Calculated properties

- dimer-reconstructed Si(100)-(2×1) surface with each dimer atom capped by one H, etch step (*Si)SiF3 + H2O2(g) → *Si(OH) + SiF3(OH)(g) (H2O2 breaking the last Si-Si back bond; once the site has reacted with 2 HF), surface area of 1.18 nm² per cell: rev-vdW-DF2//r2SCAN+rVV10 (remark: not checked against measurements) adsorption energy before reaction (negative if bound) -0.30 eV, reaction energy (from the separated reactants to the separated products) -4.88 eV
- hydroxylated (101) face of α-cristobalite (SiO<sub>2</sub>) bearing 4.9 Q³ silanols per nm², etch step (*O)3SiH + HCl(g) → (*O)2SiHCl + *OH (HCl breaking the Si-O back bond), simulation cell of 1.63 nm²: HSE06-D3(BJ)//r2SCAN+rVV10 with a ωB97M-V cluster correction (remark: not checked against measurements) adsorption energy before reaction (negative if bound) -0.48 eV, reaction energy (from the separated reactants to the product) 0.65 eV
- otherwise H-covered Si(110), reaction GeH4(g) → GeH3* + H* (dissociative adsorption) at two bonded surface atoms (bare Ge and bare Ge), 1.25 nm² cell: HSE06-D3(BJ)//r2SCAN+rVV10 (remark: not checked against measurements) adsorption energy before reaction (negative if bound) -0.45 eV, reaction energy (from the separated reactants to the product) -1.99 eV